Compound, Symmetry, Case, Theory, Remark, Formation energy from the elements [eV/atom], measured
IrRuO4, "P-421m, tetragonal", -, r2SCAN, -, -1.09, -
Mg2Ag4SiGeTe8, C2, -, LDA, -, -0.11, -
CdZn2S2Se, P3m1, -, r2SCAN, -, -0.83, -
CsSrBr3, Pnma, -, LDA, doubtful: it includes the strain energy of another functional's geometry, -2.30, -
Hg2PI, R3m, "sheet, 1 layer", PBE+D3(BJ), -, -0.05, -
In3AlSb3N, "R3m, rhombohedral", -, PBEsol, -, 0.04, -
ZrHfS4, "P2/m, monoclinic", "2D slab, 1 monolayer", SevenNet-l3i5+D3(BJ) (machine-learned potential), -, -1.57, -
PdFeV2, "P4/mmm, tetragonal", -, PET-OMat-S (machine-learned potential), -, -0.16, -
TiZrHfSiO8, "I-4m2, tetragonal", -, PBE, -, -3.18, -
TiSe, "Pnma, orthorhombic", -, PET-OMAD-S (machine-learned potential), -, -1.22, "TiSe (phase not stated): formation enthalpy -222 kJ/mol (298.15 K, provisional value, uncertainty 42 kJ/mol, phase homogeneity range uncertain, calorimetry)"
cubic Laves phase Pd2Sr, "Fd-3m, cubic", -, r2SCAN, -, -0.67, -
Nb2W2S5Te3, Cm, -, r2SCAN+D3(BJ), doubtful: it includes the strain energy of another functional's geometry, -0.79, -
α-SnO, P4/nmm, "sheet, 1 layer", LDA, doubtful: it includes the strain energy of another functional's geometry, -1.38, -
L12 LaSn3, Pm-3m, -, rev-vdW-DF2, -, -0.55, "formation enthalpy -253 kJ/mol (AuCu3 type, 298 K, calorimetry)"
MoWSe4, "Pmma, orthorhombic", -, PBE+D3(BJ), -, -0.62, -
SnHfS2Se2, "Pm, monoclinic", "2D slab, 1 monolayer", LAK, doubtful: it includes the strain energy of another functional's geometry, -0.95, -
Ti2Hf2CN, "Cmmm, orthorhombic", -, rev-vdW-DF2, doubtful: it includes the strain energy of another functional's geometry, -1.13, -
Co2CaS4, "Fd-3m, cubic", -, PBEsol, -, -0.77, -
SrCaCd4Sb4, C2/m, -, r2SCAN, -, -0.62, -
SnGeS2Se2, "P21/m, monoclinic", -, SevenNet-l3i5 (machine-learned potential), doubtful: it includes the strain energy of another functional's geometry, -0.22, -
ZrTiO4, P2/c, -, r2SCAN, -, -3.49, ZrTiO4 (Pbcn): formation enthalpy -2024.1 kJ/mol (298 K)
AlIn5Ga2Te3Se5, Pm, -, r2SCAN+D3(BJ), -, -0.55, -
Zn2SSe, "Pmc21, orthorhombic", -, PBEsol, -, -0.73, -
WGe, "P213, cubic", -, PET-OMat-S (machine-learned potential), -, 0.12, -
BiSb3Se3Te3, Cm, -, PBE+D3(BJ), -, -0.21, -
NiCoGeSi, "Pmc21, orthorhombic", -, PBE, -, -0.39, -
NbZrHfN3, "P21/m, monoclinic", -, MACE-MPA-0 (machine-learned potential), -, -1.54, -
In4CdZnO8, "F-43m, cubic", -, LDA, -, -1.68, -
AgPTe3, "C2/m, monoclinic", -, PET-OMat-S (machine-learned potential), -, 0.08, -
RuZrSrBaO6, "F-43m, cubic", -, LAK, doubtful: it includes the strain energy of another functional's geometry, -2.87, -
Zn3CdSeSTe2, "Cm, monoclinic", -, PET-OMAD-S (machine-learned potential), -, -0.51, -
fluorite-type LaH2, -, -, RPBE, doubtful: it includes the strain energy of another functional's geometry, -0.56, formation enthalpy -208 kJ/mol (298 K)